Simulation summary

[r²SCAN+D3(BJ)-ATM] CdP2 (Pna21): static dielectric constant = 10
[MACE-MPA-0 (machine-learned potential)] WMoAgAl₉ (P312, #149): volume = 15 Å³/atom
[MGGAC] WOF₃ (Cmcm, #63), +2.4% biaxial strain in the (100) plane, other dimensions held: density of states within about 0.2 eV of the Fermi level = 0.685 states/eV per atom
[HSE06] MnFe2Pt (I4/mmm) (remark: not the ground state): volume = 14 Å³/atom
[PBEsol on HSE06 bands+SOC] CuPt-ordered Ga2PAs (R3m), +1% biaxial strain in the (0001) plane: electron mobility at 300 K (mean over directions) = 1676 cm²/(V s), electron mobility at 300 K (in the strained plane, on average) = 2015 cm²/(V s), hole mobility at 300 K (mean over directions) = 318.5 cm²/(V s), hole mobility at 300 K (in the strained plane, on average) = 354.2 cm²/(V s), hole mobility at 300 K (normal to the strained plane) = 246.9 cm²/(V s) [experiment: GaP0.5As0.5 (alloy, F-43m): electron mobility 250 cm²/(V s) (single crystal, film, 1.5e+17 carriers per cm³, 300 K, epitaxial, n-type, Se, Te or Sn doped)]
[PBEsol] WC-type niobium mononitride, -3% biaxial strain in the (10-10) plane: lattice constant c = 2.771 Å, density = 8.690 g/cm³, mean distance to the nearest neighbour = 2.173 Å, shortest distance from Nb to its first shell of neighbours = 2.173 Å, longest distance from Nb to its first shell of neighbours = 2.200 Å, strain normal to the (10-10) plane = 1.886 % [experiment: unstrained NbN (WC type, P-6m2): a = 2.95, c = 2.772 Å (N-deficient, NbN0.80-NbN0.90); unstrained NbN (fcc, Fm-3m): density 8.47 g/cm³]
[r²SCAN+rVV10] Rb2Zn2OSeS (Cm) (remark: doubtful: it includes the strain energy of another functional's geometry): formation energy = -1.3 eV/atom
[HSE06+D3(BJ)] HfTi₂Te₆ (P3̄1m, #162): volume = 26 Å³/atom
[PBEsol] ullmannite-type IrSbSe (P2₁3, #198): Poisson's ratio (Hill average) = 0.256, longitudinal speed of sound in a polycrystal = 4.925 km/s, transverse speed of sound in a polycrystal = 2.819 km/s, elastic Debye temperature = 345.1 K
[PBEsol] chalcopyrite ZnSiP2 (I-42d), at 10 GPa: lowest optical phonon at the zone centre (negative if imaginary) = 83.46 cm⁻¹
[HSE06] ordered Sn₀.₅Si₀.₅O₂ (Cmmm, #65): volume = 10 Å³/atom
[PBEsol] SrV₂PdS₈ (P3̄, #147) (remark: doubtful): static dielectric constant = 29